According to r2SCAN, the Cu<sub>2</sub>HfTe<sub>3</sub> (20-1) surface (space group No. 12) (Te-terminated, with Te and Hf beneath) has a calculated surface band gap of 0.21 eV.
At the r2SCAN+rVV10 level, Sn3Se4 (space group R-3m) shows a vertical distance between the top and bottom atoms of a layer of 10.16 Å, a single-layer strain on separation from the parent crystal of -0.3 %, a bulk layer spacing d of 13.06 Å and a shortest distance between atoms in adjacent layers of 3.73 Å.
At the r2SCAN with HSE06 band edges level, a zinc-on-sulfur antisite defect (Zn<sub>S</sub>) in 6H-ZnS (space group No. 186) (Wyckoff position 2b at (1/3, 2/3, 0.96), growth conditions that minimize the defect formation energy) (remark: further charges may be stable) shows a charge-state +2 formation energy (E<sub>F</sub> at the VB maximum) of -0.56 eV, a charge-state +1 formation energy (E<sub>F</sub> at the VB maximum) of 1.19 eV, a charge-state 0 formation energy (E<sub>F</sub> at the VB maximum) of 3.16 eV, a charge-state -1 formation energy (E<sub>F</sub> at the VB maximum) of 5.96 eV, a charge-state -2 formation energy (E<sub>F</sub> at the VB maximum) of 9.39 eV and a charge-state -3 formation energy (E<sub>F</sub> at the VB maximum) of 13.31 eV.
At the r2SCAN level, a random alloy of Be0.875Zn0.125SiN2 (space group Pna21) shows a mean separation between nearest-neighbor beryllium and nitrogen atoms of 1.78 Å and a mean separation between nearest-neighbor zinc and nitrogen atoms of 1.96 Å.
At the r2SCAN level, the (001) surface of LaMgPtGe2 (space group I-4m2) (ending in half a plane of La over Ge) shows a perpendicular relaxation of the outermost lanthanum atoms away from the slab's central plane of -0.38 Å.
According to r2SCAN, the Mn (100) surface (space group No. 217) (terminated by 2 Mn, with 2 Mn and 4 Mn beneath) has an electron work function of 4.25 eV. Experimentally, Mn (I-43m) has a work function of 4.1 eV (photoelectric).
According to r2SCAN, the ThTi<sub>2</sub>O<sub>6</sub> (110) surface (space group No. 15) (O-terminated, with O and ThTiO beneath) has a surface formation energy of 0.95 J/m2.
According to r2SCAN with HSE06 band edges, F on S's site in K2Ag4S3 (space group C2/m) (site 4i at 0.35 0 0.46, in the growth that favours it most) (remark: further charges may be stable) has a defect formation energy with E<sub>F</sub> halfway between the VBM and CBM of 1.20 eV.
According to DD-RSH-CAM, a sulfur monovacancy (V<sub>S</sub>) in CsSmSiS<sub>4</sub> (space group No. 19) (site 4a: 0.11 0.25 0.85) (remark: 4f levels left out) has a (+/2+) charge transition level above the VBM of 1.96 eV, a (+/2+) charge transition level below the CBM of 2.71 eV, a (0/+) charge transition level above the VBM of 2.06 eV and a (0/+) charge transition level below the CBM of 2.61 eV.
At the r2SCAN+rVV10 level, the (110) surface of K3SbSe3 (space group P213) (ending in Se over K) shows a perpendicular relaxation of the outermost selenium atoms away from the slab's central plane of -0.08 Å.
At the r2SCAN with HSE06 band edges level, substitutional carbon on the nitrogen site (C<sub>N</sub>) in Zn<sub>2</sub>Sn<sub>2</sub>As<sub>3</sub>N (space group No. 5) (in equilibrium with the competing phases the host would decompose into) shows a charge-state 0 formation energy (E<sub>F</sub> at the VB maximum) of 2.35 eV and a charge-state -1 formation energy (E<sub>F</sub> at the VB maximum) of 2.36 eV.
At the r2SCAN with HSE06 band edges level, Li on Ca's site in Ca2BiGaO6 (space group P21/c) (in equilibrium with the phases into which the crystal would decompose) (remark: further charges may be stable) shows a charge-state +3 formation energy (E<sub>F</sub> at the VB maximum) of -0.29 eV, a charge-state +1 formation energy (E<sub>F</sub> at the VB maximum) of 1.92 eV, a charge-state 0 formation energy (E<sub>F</sub> at the VB maximum) of 2.44 eV and a charge-state -1 formation energy (E<sub>F</sub> at the VB maximum) of 3.34 eV.
According to r2SCAN+U, the Y<sub>3</sub>WO<sub>7</sub> (110) surface (space group No. 20) (terminated by half a layer of O, with 3 O beneath, from the bulk band edges) has an ionisation energy of 4.79 eV.
At the r2SCAN with HSE06 band edges level, substitutional aluminum on the silicon site (Al<sub>Si</sub>) in chalcopyrite ZnSiAs<sub>2</sub> (space group No. 122) (in the growth regime where the defect forms most readily) shows a defect formation energy with E<sub>F</sub> halfway between the VBM and CBM of -0.24 eV.
At the r2SCAN level, the LuRu<sub>3</sub>O<sub>9</sub> (001) surface (space group No. 11) (terminated by half a layer of Ru, with O beneath) shows a surface formation energy of 1.11 J/m2.
According to r2SCAN with HSE06 band edges, substitutional sulfur on the oxygen site (S<sub>O</sub>) in Sn<sub>5</sub>W<sub>8</sub>O<sub>22</sub> (space group No. 176) (site 2a: 0 0 0.25) has a (+/2+) charge transition level above the VBM of 0.15 eV, a (+/2+) charge transition level below the CBM of 2.21 eV, a (0/+) charge transition level above the VBM of 0.22 eV and a (0/+) charge transition level below the CBM of 2.14 eV.
At the r2SCAN level, the Pd<sub>3</sub>Ga<sub>7</sub> (110) surface (space group No. 229) (terminated by half a layer of Ga, with Pd beneath) shows a mean of the two principal surface stresses (tension positive) of -0.4 N/m.
At the HSE06 level, the hafnium-hydrogen pair (Hf<sub>Al</sub>–H<sub>i</sub>) in AlN (remark: shallow levels aren't counted) shows a highest stable charge state of 2 e and a q<sub>min</sub> (most negative stable charge) of -1 e.
At the r2SCAN+rVV10 level, the Ca<sub>2</sub>SiSe<sub>4</sub> (110) surface (space group No. 62) (Se-terminated, with Se beneath) shows a height of occupied surface states above the valence-band maximum (VBM) of 1.57 eV, a depth of empty surface states below the conduction band minimum of 0.31 eV and a mean of the two principal surface stresses (tension positive) of 0.4 N/m.
At the HSE06 level, the Sr<sub>3</sub>Hf<sub>2</sub>O<sub>7</sub> (110) surface (space group No. 68) (terminated by O (out of SrO<sub>2</sub>), with SrO (out of SrO<sub>2</sub>) and HfO beneath, from the bulk band edges) shows an ionisation energy of 6.48 eV.
According to HSE06, an oxygen self-interstitial (O<sub>i</sub>) in Bi<sub>7</sub>Nb<sub>3</sub>O<sub>18</sub> (space group No. 1) has a (2-/0) charge transition level above the VBM of 1.03 eV and a (2-/0) charge transition level below the CBM of 2.22 eV.
At the r2SCAN level, the orthorhombic Ni<sub>2</sub>Ge (101) surface (Ge-terminated, with Ni and 2 Ni beneath) shows a surface formation energy of 1.54 J/m2.
At the r2SCAN level, the (11-3) surface of Bi6MgNb3O18 (space group P1) (ending in half a plane of O over O) shows an average surface energy of 0.71 J/m2 and a mean tensile surface stress averaged over in-plane directions of 0.3 N/m.
At the r2SCAN with HSE06 band edges level, substitutional nitrogen on the oxygen site (N<sub>O</sub>) in In<sub>6</sub>TeO<sub>12</sub> (space group No. 148) (crystallographic site 18f, atomic coordinates (0.03, 0.18, 0.88)) shows a ZPL energy for hole capture by the -1 charge state of 2.08 eV, a d<sub>FC</sub> (hole capture, initial charge state -1) of 0.98 eV, a mean phonon energy E<sub>ph</sub> for capture of a hole by the -1 charge state of 41 meV, a lower-bound Huang-Rhys factor for capture of a hole by the defect with charge -1 of 24.0, a classical hole capture barrier (q = -1) of 0.31 eV and a photoluminescence peak energy for radiative recombination of a valence-band hole with the defect in charge state -1 of 1.10 eV.